Simulation summary

[r2SCAN meta-GGA] Ga vacancy near the interface of Al2O3 on GaN(0001), depth 4.2 Å in GaN, interface 2 = N-polar (000-1) GaN meeting Al₂O₃, 4 N nearest neighbours (remark: one site in one model; one charge is only metastable; the defect moves or rebonds away from this site; includes a wider rearrangement of the stack; not converged with the cell's size; an unsure charge correction; the same calculation in HSE06 missed its lab check): energy of the +4/+3 transition level relative to the valence-band edge of GaN = -0.32 eV
[r2SCAN meta-GGA] an N vacancy near the interface of SiO2 on the polar faces of GaN, 5.9 Å into the GaN from interface 2, the N face, (000-1), of GaN against SiO2, at a site bonded to 4 Ga (remark: one site in one model; one charge is only metastable; not converged with the cell's size; an unsure charge correction; the same calculation in HSE06 missed its lab check): energy of the +3/+2 transition level relative to the valence-band edge of GaN = -0.01 eV, energy of the +3/+1 transition level relative to the valence-band edge of GaN = -0.06 eV
[HISS] N vacancy in the near-interface region of Si₃N₄ on polar-face GaN, amorphous Si₃N₄ on GaN(0001) (Ga face), interface no. 1, 5.5 Å from the interface into the Si₃N₄, site with 3 Si nearest neighbours (remark: one site in one model; a metastable level in HSE06; the defect moves or rebonds away from this site; the same calculation in HSE06 missed its lab check): energy of the +1/0 transition level relative to the valence-band edge of GaN = 3.47 eV
[HISS] interstitial H in the near-interface region of a pseudomorphic Al₀.₂₅Ga₀.₇₅N/GaN(0001) heterostructure, 5.0 Å into the Al0.25Ga0.75N from interface 1, the Ga face, (0001), of GaN against Al0.25Ga0.75N, bonded to 1 N at charge +1, bonded to 1 Al + 2 Ga at charge -1 (remark: one site in one model; the same calculation in HSE06 missed its lab check): energy of the +1/-1 transition level relative to the valence-band edge of GaN = 3.25 eV